First-principles data

Formula; Symmetry; Theory; Remark; Result
silica (001) (P41212) on triclinic HZO (001) [baddeleyite (001)], coincidence cell 2; -; r2SCAN+rVV10; -; "interface separation energy 3.17 J m-2; closest atomic contact across the interface 1.64 angstrom; interface dipole 1.27 eV"
Zn0.3125Cd0.6875Se/Zn0.125Mg0.875Se on InP(001); -; HSE06 + SOC; -; "CBM of the second layer relative to the first layer 0.940 eV; VBM of the first layer relative to the second layer 0.800 eV; calculated band gap Eg of the first layer 1.56 eV; calculated band gap Eg of the second layer 3.30 eV"
AlGaAs2 (110)–ruthenium interface; -; r2SCAN with HSE06 band edges; "this method failed a lab check: a barrier's change between two contacts on one III–V crystal; this method failed a lab check: a barrier's change between two nitrides or other such compounds on Si or Ge"; "Ec − EF at the interface 0.577 eV; EF − Ev at the interface 1.16 eV"
AlB2-type yttrium disilicide (10-10) on cubic strontium titanate (100); -; r2SCAN+rVV10; this method failed a lab check: work of separation; interface separation energy 1.50 J m-2
Al2Mg5Te8; I-4m2, #119; r2SCAN+rVV10; -; calculated E_gap 1.9 eV
nickel (001) on a N-terminated ε-TaN-structured tantalum nitride (11−21) substrate; -; r2SCAN+rVV10; -; "work of interfacial separation per unit area 3.41 J m-2; work of adhesion (capped at twice the metal surface energy) 3.41 J m-2; wetting angle 80.2 deg; equilibrium interface separation deq 1.42 angstrom"
Fm-3m CaF2(110) on Pmc21 AlInN2(100) [wurtzite (11-20)]; -; r2SCAN+rVV10 with HSE06 band edges; -; "VBM of the film relative to the substrate -4.31 eV; CBM of the film relative to the substrate 2.67 eV"
hexagonal molybdenum diselenide (0001) on trigonal calcium iodide (0001); -; r2SCAN+rVV10; -; "interface separation energy 0.204 J m-2; closest atomic contact across the interface 3.80 angstrom; interface dipole 0.128 eV"